Calculated properties

Within DFT-PBEsol, a neutral phosphorus-on-zinc antisite defect ($\mathrm{P_{Zn}}$) in ZnGeP$_{2}$ [P-4m2] (32-atom cell, μ$_{i}$ = μ$_{i}$(pure element)) is found to have an energy of formation of 2.76 eV.

Within PET-OMat-S (machine-learned potential), orthorhombic NiGe(010) surface (6.9 Å thick layer) is found to have a γ$_{surf}$ of 1.36 J/m².